When the loss of one H atom from adsorbed SiH4 to the Rh(111) surface, leaving SiH3* and H*, at a chlorine precoverage of 4.0 atoms per nm² (lateral cell area: 1.01 nm²) is calculated with RPBE//rev-vdW-DF2 (remark: an adsorbed state may be short-lived; it may split as it lands; no saddle was found on the path; further bonds break past the saddle; the reactant is unbound in this method, so this means little), the ΔE_max of the proposed path vs. adsorbed reactant is 0.08 eV.

We ran scalar-relativistic r²SCAN on the S + K system (two neutral atoms in free space) (unrestricted formalism, lowest electronic state obtained) and found that its twice the total spin projection (2S_z) at 0.45 Å is 1, its twice the total spin projection (2S_z) at 0.5 Å is 1, its twice the total spin projection (2S_z) at 0.6 Å is 1, its twice the total spin projection (2S_z) at 0.7 Å is 3, its twice the total spin projection (2S_z) at 0.8 Å is 3 and its twice the total spin projection (2S_z) at 0.9 Å is 1.